First-principles data

Crystal	Symmetry	System	Theory	Average nearest-neighbour interatomic distance [Å]	Film thickness (nucleus to nucleus) [Å]	Minimum atomic pair distance r_min [Å]
Al6NbTi(010) slab	C2/m, no. 12	film 9.6 angstroms in thickness	DFT (PBE)	2.705	7.783	2.665